First-principles data

HSE06 hybrid DFT predicts that a neutral vacant gallium site (next to 2 As and 2 Sb) in InGa3As3Sb [Amm2] (32 atoms/cell) has a theoretical occupied-unoccupied gap of 0.000 eV. r2SCAN meta-GGA predicts that Ti6Fe2CoIr3 [I4mm] has an electronic DOS in a window of about ±0.4 eV centered on the Fermi energy of 0.613 states/eV per atom, a spin polarization near EF of 35.48 % and a maximum site-projected spin moment of 1.795 μB. optPBE-vdW predicts that the neutral antimony self-interstitial in uranium antimonide [Fm-3m] (32 atoms/cell) has an electronic DOS in a window of about ±0.4 eV centered on the Fermi energy of 2.636 states/eV per atom, a spin polarization near EF of 81.37 %, a total spin moment ms of the cell of 41.44 μB and a maximum site-projected spin moment of 2.400 μB. r2SCAN meta-GGA predicts that In8P5Sb3 [P1] has an a of 4.340 Å, a cell parameter along the b axis of 7.538 Å and a length of lattice vector c of 14.46 Å. r2SCAN meta-GGA predicts that sulfur replacing nitrogen in Zr4RuN2 [Cmcm] (1 of 8 replaced) has an electronic DOS in a window of about ±0.4 eV centered on the Fermi energy of 0.460 states/eV per atom. HSE06 hybrid DFT gives a neutral aluminum antisite on the germanium site in CoAl6Ge2 [P31m] (27-site supercell, all Δμ = 0 relative to the elemental phases) (remark: doubtful: it includes the strain energy of another functional's geometry) a defect formation energy of 0.24 eV. DFT (PBEsol) gives silicon replacing nitrogen (site 1 of 7) in Al8N7P [Cm] (1 of 14 replaced) (remark: doubtful: the moment doesn't fit the electron count, so bands are partly filled on this k-mesh) a total spin moment ms of the cell of 0.755 μB and a maximum site-projected spin moment of 0.100 μB. HSE06 hybrid DFT gives Na2TlAs [P21/m] an a of 6.467 Å, a cell parameter along the b axis of 4.481 Å, a length of lattice vector c of 7.916 Å, a D_calc of 5.091 g/cm^3, a ⟨dNN⟩ of 2.964 Å and a β (conventional cell) of 112.3 °.